Calculated properties

compound & space group & system & method & remark & result & experimental value \\
\hline
orthorhombic tridymite (SiO2) & C2221 & (110) surface, 4.4 Å film & HSE06@PBE & - & computed band gap 7.37 eV & bulk SiO2 (phase not stated): band gap 8.8 eV (approximate value) \\
ZrLi$_2$F$_6$(10$\bar{1}$0) slab & P$\bar{3}$1m, #162 & thickness t = 17.2 Å & PBEsol & - & specific surface energy 0.28 J m-2 & - \\
BN & - & germanium atom occupying a boron lattice site ($\mathrm{Ge_{B}}$) in a sheet, 1/16 substitution & HSE06@PBE & doubtful & CBM depth below vacuum 3.85 eV & - \\
WNbS$_4$ & Pm, #6 & nanosheet, 1-layer & r²SCAN & - & density of states within about 0.2 eV of the Fermi energy 0.442 states/eV per atom & - \\
skippenite (Bi$_2$Se$_2$Te) & - & nanosheet, 3-layer & MACE-MPA-0+D3(BJ) (machine-learned potential) & - & cleavage energy 0.39 J m-2 & - \\
AgPt & P4/mmm & - & PBE & doubtful & density of states within about 0.4 eV of the Fermi energy 0.661 states/eV per atom & - \\
Cd2ZnTe3 & I-4m2 & (100) surface, 6.8 Å film & PET-MAD-S 1.6 (machine-learned potential) & - & specific surface energy 0.33 J m-2 & - \\
beta-tin Si & I41/amd & - & SCC-DFTB (tight binding) & - & density of states within about 0.4 eV of the Fermi energy 0.403 states/eV per atom & - \\
Cd$_2$SeTe(11$\bar{2}$0) slab & P3m1, #156 & thickness t = 4.5 Å & r²SCAN & doubtful: it includes the strain energy of another functional's geometry & specific surface energy 0.23 J m-2 & - \\
LaTe$_2$(100) slab & Pma2, #28 & thickness t = 6.8 Å & BLYP & - & workfunction 3.82 eV & - \\
MgB$_2$TiO$_6$ & R$\bar{3}$, #148 & neutral antisite magnesium on the titanium sublattice ($\mathrm{Mg_{Ti}}$), 40-atom simulation cell, with respect to the elemental phases & PBEsol & - & defect formation energy 5.89 eV & - \\
Al$_4$Ga$_3$ScN$_8$ & R$\bar{3}$m, #166 & - & PBE & - & average electron effective mass 0.30 m_0 & - \\
GeSi$_5$N$_8$ & Pm, #6 & oxygen atom occupying a nitrogen lattice site ($\mathrm{O_{N}}$) (site 1 of 8), O doping level: 12.5% & PBE & - & lattice parameter a 7.702 Å; b-axis lattice constant 2.954 Å; lattice parameter c 8.107 Å; mean dopant-site bond length (CN = 3) 1.944 Å; relative change in volume per atom 2.104 % & - \\
AlKF$_4$(100) slab & I$\bar{4}$m2, #119 & thickness t = 7.3 Å & HSE06@PBE & - & computed band gap 8.56 eV & - \\
ScInO$_3$(100) slab & C2/m, #12 & thickness t = 5.8 Å & vdW-DF-C09 & - & CBM depth below vacuum 4.21 eV & - \\
Mo$_3$TaS$_8$ & - & nanosheet & revPBE & doubtful: it includes the strain energy of another functional's geometry & mixing energy relative to isostructural MoS$_2$ and TaS$_2$ sheets 11.13 meV atom⁻¹ & - \\